DFT results

At the a mean-field microkinetic model on rev-vdW-DF2 (worse than guessing on published processes) level, thermal atomic layer deposition of Ir on Ir(111) using IrCl(CO)₃ and 1,3-cyclohexadiene (doses: 10 Pa for 2 s then 100 Pa for 10 s, with 5 s purges, chd: 1,3-cyclohexadiene) (remark: this model missed its lab check; the model has no sink for the precursor's carbon, so any that stays limits growth; unlimited, CVD-like growth from an endless supply of gas, with solid C favoured) shows a net number of Ir atoms deposited per unit area per cycle at 300 °C of 2.5 atoms/nm² and a net number of Ir atoms deposited per unit area per cycle at 400 °C of 70 atoms/nm².